Simulation summary

CdZnSeTe (R3m), (11-20) surface, 10.5 Å film | PBE | electron affinity: 3.85 eV
CGe2Si3 (P3m1), Si(i)⁰, 24-atom supercell | PBE | density of states within about 0.4 eV of the Fermi level: 0.203 states/eV per atom
Ag4BrCl3 (Pm-3m) | PBEsol (remark: doubtful: it includes the strain energy of another functional's geometry) | energy of mixing from AgCl and AgBr in the Fm-3m structure: 4.503 meV/atom
alpha-SnO (P4/nmm), neutral Sn vacancy, under +0.5% of biaxial strain in the (001) plane, 32-atom cell, O-rich | PBE+D3(BJ) | formation energy: -0.51 eV
AuCuSn2, film with its surfaces parallel to the (10-10) planes, ≈7 Å thick, Sn → Ge substitution at the outermost Sn sites | r²SCAN | density of states within about 0.2 eV of the Fermi level: 0.426 states/eV per atom
C2Ge2PbSn3 (R3m) | PET-MAD-S 1.6 (machine-learned potential) | volume: 22.6 Å³/atom
C5Si4Ta (P3m1) | PBEsol | density of states within about 0.4 eV of the Fermi level: 0.211 states/eV per atom
Al2AsGaInP3 (Cm), Zn(Al) (next to 2 As and 2 P), 1 of 12 replaced | PBE+D4 (remark: doubtful: it includes the strain energy of another functional's geometry) | substitution energy: 1.26 eV